crystal	symmetry	functional	remark	result	expt.
orthorhombic Y3HfN4	Cmmm, #65	DFT-r2SCAN	-	electron-phonon coupling constant λ 0.331; conduction-electron mean free path at 300 K 12.87 nm	-
trigonal Mg2HgP2	P3m1, #156	PBEsol on HSE06 bands+SOC	-	isotropically averaged electron mobility μe at 300 K 247.2 cm²/(V s); μn (⊥ c, T = 300 K) 235.1 cm²/(V s); μe,∥c (300 K) 271.5 cm²/(V s); 300 K hole mobility μp, avg. over crystal directions 41.45 cm²/(V s); μh in the basal plane at 300 K 47.89 cm²/(V s); c-axis μp at 300 K 28.58 cm²/(V s)	-
ZnO	P3m1	DFT (LDA)	-	calculated Eg (direct) 0.700 eV	ZnO (hexagonal, P63mc): band gap 3.3 eV
rhombohedral CdBi2PbO6	R3, #146	DFT-r2SCAN	without LO-TO splitting	highest optical phonon frequency at Γ 550 cm⁻¹	-